DFT results

When the transfer of one iodine atom from adsorbed Al(CH3CH(CH2)CH3)I2 to the Al/Sc-terminated Al3Sc(111) surface leaving adsorbed Al(CH3CH(CH2)CH3)I is calculated with optB88-vdW//rev-vdW-DF2 (remark: this method puts whole depositions too far uphill), the energy change of the surface reaction, each species adsorbed on its own is -0.11 eV.

We ran ωB97M-V//r2SCAN+rVV10 on the reaction O-H* + Ru(tmm)(CO)3 → O-Ru(CO)3(tmm·H)* (Ru(tmm)(CO)3 = tricarbonyl(trimethylenemethane)ruthenium) at a full inhibitor layer of CF3COOH (bound by CF3COOH + OH* → C2O2F3* + H2O; 3.4 per nm²), less one molecule per cell, on amorphous SiO2 with 4.1 OH per 100 Å² of surface (supercell area of 1.45 nm²) (remark: not checked against measurements; one patch of a glass that a learned potential made; the slab has a lower form) and found that its energy change of reaction from isolated reactants to adsorbed products is -0.40 eV.

When *MoO(NH2)Cl4 → *MoOCl4 + *NH2 on β-Mo2N(001) (Mo/N-terminated) is calculated with rev-vdW-DF2 (remark: this method puts whole depositions too far uphill), the energy change of the surface reaction, each species adsorbed on its own is -1.82 eV.

We ran RPBE//rev-vdW-DF2 on the elementary step H2(ads) + F(ads) → HF(ads) + H(ads) on Ru(0001) (remark: not checked against measurements) and found that its energy change of the surface reaction, each species adsorbed on its own is -0.09 eV.

We ran optB88-vdW//rev-vdW-DF2 on the reaction CH3C(CH2)CH2* + O* → tmm* + OH* on Mo(111) (tmm: trimethylenemethane) (remark: not checked against measurements) and found that its energy change of the surface reaction, each species adsorbed on its own is 0.17 eV.

We ran r2SCAN+rVV10//rev-vdW-DF2 on the reaction CCCHCHCC* → CHCHCC* + C2* on Si/Ti-terminated C54-TiSi2(131) (axes a < b < c) (remark: not checked against measurements) and found that its energy change of the surface reaction, each species adsorbed on its own is 0.08 eV.

When the reaction acac* → CH3C(O)CHC(CH2)O* + H* on Pt(111) (acac: acetylacetonate) is calculated with optB88-vdW//rev-vdW-DF2 (remark: not checked against measurements), the energy change of the surface reaction, each species adsorbed on its own is -0.17 eV.

We ran optB88-vdW//rev-vdW-DF2 on SiIOH* → SiOH* + I* on the Si-terminated tetragonal MoSi2(112) surface (remark: not checked against measurements; the surface itself rearranges) and found that its energy change of the surface reaction, each species adsorbed on its own is -0.15 eV.

When the reaction RuCp2 → C10H9Ru* + H* (by C-H scission, with the H going to the surface's N; RuCp2 = bis(cyclopentadienyl)ruthenium) at a full inhibitor layer of ethanol (bound by EtOH → C2H5O* + ½ H2; 6.7 per nm²), less one molecule per cell, on bare TiN(100) (1.78 nm² cell) is calculated with rev-vdW-DF2//r2SCAN+rVV10 (remark: not checked against measurements), the energy change of reaction from isolated reactants to adsorbed products is 1.86 eV.

We ran r2SCAN+rVV10 on the reaction C5H13O2Si* + H2O → C5H14O3Si + H* at a full inhibitor layer of trimethoxy(propyl)silane (bound by Si(nPr)(OMe)3 → SiC5H13O2* + CH2O* + ½ H2; 2.0 per nm²) on W(110) (clean surface) (supercell area of 1.48 nm²) (remark: this method missed its lab check on layers' densities and losses; other bonds change too; the reference surface relaxed to a lower form) and found that its energy change of reaction from isolated reactants to adsorbed products is -0.54 eV, its net reaction energy with reactants and products at infinite separation is 0.26 eV and its by-product desorption energy is 0.81 eV.

When the reaction SiBr2N(CH3)2* → SiBrN(CH3)2* + Br* on Si-terminated TaSi2(10-12) is calculated with RPBE//rev-vdW-DF2 (remark: not checked against measurements), the energy change of the surface reaction, each species adsorbed on its own is -0.22 eV.

We ran rev-vdW-DF2 on decomposition of surface-bound cyclo[CH(SiCl2)CHCHCHCH] to surface cyclopentadienyl and surface SiCl2 on NbSi2(10-12) terminated by Si (remark: not checked against measurements) and found that its energy change of the surface reaction, each species adsorbed on its own is 0.29 eV.

We ran r2SCAN+rVV10//rev-vdW-DF2 on the reaction SiN(C(CH3)(NCH3))(CH3)* → Me-amd* + Si* on Ru/Si-terminated CsCl-type RuSi(110) (Me-amd: N,N'-dimethylacetamidinate) (remark: not checked against measurements) and found that its energy change of the surface reaction, each species adsorbed on its own is 0.13 eV.

When the reaction [C2H5S]* + MoCl5 → Cl* + [C2H5S]MoCl4 at a full inhibitor layer of ethanethiol (bound by EtSH + OH* → C2H5S* + H2O; 4.5 per nm²) on amorphous Al2O3 with 7.2 OH per 100 Å² of surface (supercell area of 1.11 nm²) is calculated with HSE06-D3(BJ)//r2SCAN+rVV10 (remark: not checked against measurements; one patch of a glass that a learned potential made; the slab has a lower form), the energy change of reaction from isolated reactants to adsorbed products is -1.29 eV and the net reaction energy with reactants and products at infinite separation is -0.77 eV.

We ran RPBE//rev-vdW-DF2 on the dissociation of adsorbed BBB into adsorbed B2 and B on the Co/Si-terminated CoSi(100) surface (remark: not checked against measurements; the surface itself rearranges; an adsorbed atom has sunk below the surface) and found that its energy change of the surface reaction, each species adsorbed on its own is 0.37 eV.

When the reaction N-H* + MoCl5 → N-MoCl4* + HCl at a full inhibitor layer of 1,2-ethanedithiol (bound by ethanedithiol + NH2* → C2H5S2* + NH3; 3.4 per nm²), less one molecule per cell, on amorphous Si3N4 with 4.3×10¹⁴ cm⁻² NH2 and 4.3×10¹⁴ cm⁻² NH (supercell area of 1.16 nm²) is calculated with r2SCAN+rVV10 (remark: not checked against measurements; its edge-sharing tetrahedra may be unusually reactive; one patch of a glass that a learned potential made; the reference layer relaxed to a lower form; the slab has a lower form), the energy change of reaction from isolated reactants to adsorbed products is -0.39 eV.

When the reaction OH* + tBuCOOH → O2CtBu* + H2O (tBuCOOH = pivalic acid) on amorphous HfO2 with 6.7 OH per nm² (1.19 nm² cell) is calculated with rev-vdW-DF2//r2SCAN+rVV10 (remark: not checked against measurements; one patch of a glass that a learned potential made; other bonds change too), the energy change of reaction from isolated reactants to adsorbed products is -1.49 eV, the net reaction energy with reactants and products at infinite separation is -0.42 eV and the by-product desorption energy is 1.06 eV.

We ran RPBE//rev-vdW-DF2 on the reaction CH3C(CH)CH3* → CH3C(CH)CH2* + H* on Cu(111) (remark: not checked against measurements) and found that its energy change of the surface reaction, each species adsorbed on its own is 0.69 eV.

When the reaction CH3CNC* + O* → CH2CNC* + OH* on Rh(111) is calculated with optB88-vdW//rev-vdW-DF2 (remark: not checked against measurements), the energy change of the surface reaction, each species adsorbed on its own is 0.35 eV.

When the reaction Al(CH3O)(CH3)2* → Al(CH3)2* + CH3O* on Al-terminated Al3Ta(110) is calculated with r2SCAN+rVV10//rev-vdW-DF2 (remark: this method puts whole depositions too far uphill), the energy change of the surface reaction, each species adsorbed on its own is 0.70 eV.

We ran optB88-vdW//rev-vdW-DF2 on splitting of chemisorbed Al(CH3)2ClF into adsorbed Al(CH3)2Cl and a fluorine adatom on Al-terminated Al3Ti(110) (remark: this method puts whole depositions too far uphill; an adsorbate has partly split) and found that its energy change of the surface reaction, each species adsorbed on its own is 0.70 eV.

When the reaction SiHCH3* → SiCH3* + H* on Si-terminated ZrSi2(021) (axes c < a < b) is calculated with optB88-vdW//rev-vdW-DF2 (remark: not checked against measurements), the energy change of the surface reaction, each species adsorbed on its own is -0.36 eV.

We ran ωB97M-V//r2SCAN+rVV10 on the reaction [C2H3O2]* + Ru(tmm)(CO)3 → [C2H3O2]Ru(tmm)(CO)2* + CO (Ru(tmm)(CO)3 = tricarbonyl(trimethylenemethane)ruthenium) at a full inhibitor layer of acetic acid (bound by AcOH + OH* → C2H3O2* + H2O; 4.1 per nm²), less one molecule per cell, on amorphous TiO2 with 4.1 OH per nm² (1.46 nm² cell) (remark: not checked against measurements; one patch of a glass that a learned potential made) and found that its energy change of reaction from isolated reactants to adsorbed products is 0.47 eV.

When the reaction PH2* → PH* + H* (decomposition of an adsorbed fragment; the group's H moves to a surface Si atom that is two bonds from its site, and its P atom bonds to a surface Ge atom that is two bonds from its site) at the two atoms of one dimer (Si-PH2 and Si-H) on otherwise clean Si(001)-2×1, with one Ge atom in the nearest like top site that isn't bonded to the site (2.36 nm² cell) is calculated with HSE06-D3(BJ)//r2SCAN+rVV10 (remark: not checked against measurements; a bare dimer is flat rather than buckled in some state; its electronic state is in doubt), the net energy change on reaction, ΔE is 0.06 eV.

When the surface reaction Al(CH3)2F(a) → Al(CH3)F(a) + CH3(a) over Al-terminated TiAl(110) (γ phase) is calculated with RPBE//rev-vdW-DF2 (remark: this method puts whole depositions too far uphill), the energy change of the surface reaction, each species adsorbed on its own is -0.09 eV.

We ran PBE0-D3(BJ) on r2SCAN+rVV10 geometries on the reaction Si-C + CH3OH → Si-OCH3 + H-C of one molecule with one Si-C bond in amorphous SiCN:H with a hydrogen content of 39 at.% (simulation cell Si36N22C28H54) (mean from a sample of 3 typical bonds) (remark: the same calculation in r2SCAN+rVV10 missed its lab check on reaction energies; the glass is a bond-switching model; many such bonds gave no path) and found that its ΔE_rxn (vs. free molecule + empty glass, negative = favourable) is 0.69 eV.

When splitting of chemisorbed CH2CCH into adsorbed CHCCH and a hydrogen adatom on Si-terminated CoSi2(111) is calculated with RPBE//rev-vdW-DF2 (remark: not checked against measurements), the energy change of the surface reaction, each species adsorbed on its own is 0.41 eV.

We ran r2SCAN+rVV10//rev-vdW-DF2 on the decomposition step of surface-bound cyclic CCCH2CHCHCHCHCH2 to cyclic CCCH2CHCHCHCHCH plus adsorbed H on Al/Ir-terminated IrAl(110) (remark: not checked against measurements) and found that its energy change of the surface reaction, each species adsorbed on its own is 0.28 eV.

We ran ωB97M-V//r2SCAN+rVV10 on the reaction Mo(CO)5* + H2 → Mo(CO)4(H2)* + CO on amorphous Ta2O5 with 4.7 OH per nm², carrying the product of Mo(CO)6 → Mo(CO)5* + CO (1.27 nm² cell) (remark: not checked against measurements; one patch of a glass that a learned potential made; the reference surface relaxed to a lower form; the slab has a lower form) and found that its energy change of reaction from isolated reactants to adsorbed products is 0.40 eV, its net reaction energy with reactants and products at infinite separation is 0.63 eV and its by-product desorption energy is 0.23 eV.

We ran optB88-vdW//rev-vdW-DF2 on RhI3* ⟶ RhI2* + I* at the Si-terminated (011) facet of RhSi (MnP structure type, lattice constants b < a < c) (remark: this method puts whole depositions too far uphill) and found that its energy change of the surface reaction, each species adsorbed on its own is -0.45 eV.

When the reaction SiH2Cl* → SiH2* + Cl* on Si-terminated NiSi2(111) is calculated with RPBE//rev-vdW-DF2 (remark: not checked against measurements), the energy change of the surface reaction, each species adsorbed on its own is -0.01 eV.

When the reaction cyclo[C(CH3)(SiCl2)CHCHCHCH]* → cyclo[C(CH3)(SiCl)CHCHCHCH]* + Cl* on Sc/Si-terminated ScSi(010) (axes c < a < b) is calculated with RPBE//rev-vdW-DF2 (remark: not checked against measurements; the program warned about an electronic state), the energy change of the surface reaction, each species adsorbed on its own is 0.36 eV.